Calculated properties

* C14H12CuN6NiO2 in C2/c: r2SCAN+rVV10 shifted to the HSE06 gap onset of direct absorption at 10 per μm 4.96 eV
* K$_2$ZnPu$_3$O$_{12}$ in P-1: r2SCAN shifted to the HSE06 gap onset of direct absorption at 10 per μm 3.63 eV
* Bi$_3$O$_2$Se$_3$ in I4/mmm: r2SCAN shifted to the HSE06 gap with spin–orbit coupling onset of direct absorption at 10 per μm 1.35 eV
* BeInVF$_6$ in P1: r2SCAN+U+rVV10 shifted to the HSE06 gap onset of direct absorption at 10 per μm 5.39 eV
* C$_{15}$H$_{11}$AgCl$_3$N$_5$O$_3$ in P-1: r2SCAN+rVV10 shifted to the HSE06 gap onset of direct absorption at 10 per μm 4.17 eV
* SrNbO2N in Ima2: r2SCAN shifted to the HSE06 gap onset of direct absorption at 10 per μm 2.65 eV
* CsMn$_4$O$_8$ in C2/m: r2SCAN+U shifted to the HSE06 gap onset of direct absorption at 10 per μm 4.20 eV
* RbKGeBr$_4$ in I4mm: r2SCAN+rVV10 shifted to the HSE06 gap onset of direct absorption at 10 per μm 1.87 eV
* BaRhH3 in C2221: r2SCAN shifted to the HSE06 gap onset of direct absorption at 10 per μm 1.93 eV, direct absorption at 589 nm 18 per μm
* C$_{10}$H$_{12}$CuN$_4$O$_6$ in P-1: r2SCAN+rVV10 shifted to the HSE06 gap onset of direct absorption at 10 per μm 5.50 eV
* K$_2$(O$_2$)Cl in I4/mmm: r2SCAN shifted to the HSE06 gap onset of direct absorption at 10 per μm 7.26 eV
* MgV$_2$O$_2$F$_6$ in C2: r2SCAN+U shifted to the HSE06 gap onset of direct absorption at 10 per μm 3.77 eV
* RbAgPuS$_3$ in P2$_1$/m: r2SCAN+rVV10 shifted to the HSE06 gap onset of direct absorption at 10 per μm 1.72 eV
* NaCuPaS3 in Cmcm: r2SCAN shifted to the HSE06 gap onset of direct absorption at 10 per μm 3.93 eV
* K$_2$Tl$_2$Se$_2$S in C2/m: r2SCAN+rVV10 shifted to the HSE06 gap onset of direct absorption at 10 per μm 0.90 eV, efficiency of an ideal solar cell 0.5 μm thick by direct absorption 10.9 %
* Mn$_2$FeTi$_3$(PO$_4$)$_6$ in R3: r2SCAN+U shifted to the HSE06 gap onset of direct absorption at 10 per μm 3.93 eV